Computed values

* BaRhIrSn2 (I-4m2): SCAN calculated VBM–CBM gap 0.00 eV